Computed values

| formula | case | theory | remark | outward kinetic energy left to the O once it has escaped (estimated after a recoil of 11.93 eV) [eV] |
|---|---|---|---|---|
| initially bare TiN(100), then modified (N replaced by 2 O: 5.6 per nm²) | recoil ejection of O from the surface, O bonded to 2 Ti atoms of the slab and 0.02 Å lower than the highest atom, initial velocity along the outward normal, 0.71 nm² supercell, T = 0 K | r2SCAN molecular dynamics | not checked against measurements | 1.12 |